Heusler MnCo2Si, chromium dopant on a cobalt site, 1 out of 16 | r2SCAN (remark: doubtful) | density of states within about 0.4 eV of the Fermi energy: 0.260 states/eV per atom | spin polarisation in the vicinity of the Fermi level: 88.55 % | total spin moment m_s of the cell: 37 μ_B | highest spin moment of any atom: 3.214 μ_B
TaWN2 in P3m1, No. 156, selenium dopant on a nitrogen site (next to 4 W), dopant: Se, 6.25% | vdW-DF3-opt1 (remark: doubtful: the cells may differ in a second way, such as a distortion that only some of them made, so their differences needn't come from the stated change) | density of states within about 0.4 eV of the Fermi energy: 0.408 states/eV per atom
Nb2SC MAX phase in P63/mmc, neutral C vacancy, 32-atom cell | rSCAN | density of states within about 0.4 eV of the Fermi energy: 0.397 states/eV per atom
Ni4AuS8 in F-43m, No. 216, neutral sulfur monovacancy (3-fold site), supercell size: 26 atoms | PBEsol | density of states within about 0.4 eV of the Fermi energy: 0.519 states/eV per atom
ordered CoGa0.25Al0.75 in Pmmm, No. 47, germanium dopant on an aluminum site (site 2 of 2), 1 out of 12 | r2SCAN | density of states within about 0.4 eV of the Fermi energy: 0.560 states/eV per atom
NbMo15 in Pm-3m, No. 221, neutral boron interstitial, supercell size: 32 atoms | r²SCAN+D3(BJ)-ATM | density of states within about 0.4 eV of the Fermi energy: 0.594 states/eV per atom
SrInB2O6 in R-3, No. 148, neutral interstitial oxygen, supercell size: 40 atoms | HSE06 | density of states within about 0.4 eV of the Fermi energy: 0.334 states/eV per atom
AgAl in Fd-3m, No. 227, zinc dopant on an aluminum site, 1 out of 16 | PBEsol | density of states within about 0.4 eV of the Fermi energy: 0.352 states/eV per atom
CoGaSn in F-43m, No. 216, lead dopant on a gallium site, 1 out of 8 | v2-sregTM | density of states within about 0.4 eV of the Fermi energy: 0.711 states/eV per atom
Ir2Co2PtAl5 in P-1, No. 2, gallium dopant on an aluminum site (next to 6 Al, 3 Co, 4 Ir and 1 Pt), 1 out of 15 | HSE06 | density of states within about 0.4 eV of the Fermi energy: 0.245 states/eV per atom
Ir2Si in Fm-3m, No. 225, lead dopant on a silicon site, 1 out of 8 | HSE06 | density of states within about 0.4 eV of the Fermi energy: 0.584 states/eV per atom
dititanium trisulfide in R-3, No. 148 | r²SCAN+SOC | density of states within about 0.4 eV of the Fermi energy: 0.601 states/eV per atom